Calculated properties

1. CaAl2S4 (Fddd): r²SCAN+U, at the excited state's structure depth of Ce³⁺'s 5d level below the conduction band 1.43 eV
2. Al<sub>13</sub>Gd<sub>9</sub>Ca<sub>3</sub>Si<sub>7</sub>O<sub>44</sub>N<sub>4</sub> (C2): PBEsol, at the excited state's structure depth of Ce³⁺'s 5d level below the conduction band 0.65 eV
3. YLuGd<sub>2</sub>Si<sub>2</sub>O<sub>10</sub> (P-1): r²SCAN+U, at the excited state's structure depth of Ce³⁺'s 5d level below the conduction band 0.81 eV
4. GdBaO<sub>2</sub>F (Imma): PBEsol, at the excited state's structure depth of Ce³⁺'s 5d level below the conduction band 0.69 eV